With HSE06, we obtain for KNa2CuGe3Si (space group Pmn2_1, orthorhombic) a calculated Eg of 1.21 eV.
Calculations on Cu(N2)(AsF6) (space group P2_12_12_1, orthorhombic) with HSE06 yield a calculated Eg of 4.49 eV.
With r²SCAN, we obtain for Nb4Mo3Ge (space group Im-3m, cubic) a calculated Eg of 0.00 eV.
With an optimally tuned hybrid with spin-orbit coupling, we obtain for Ba4Sb2O (space group Pnma, orthorhombic) a calculated Eg of 1.76 eV.
With r²SCAN+rVV10, we obtain for Ba10Ge2O11 (space group R-3m, rhombohedral) a calculated Eg of 0.50 eV.
Calculations on Ag4Mg7Ga4SnSe16 (space group P1, triclinic) with HSEsol yield a calculated Eg of 1.23 eV.
Calculations on Li2Mg3SnP4 (space group I-42m) (start: r²SCAN) with GW (G₀W₀@r²SCAN) yield a calculated Eg of 2.67 eV.
Calculations on KSnP (space group P6_3mc, hexagonal) with r²SCAN+rVV10 yield a calculated Eg of 1.16 eV.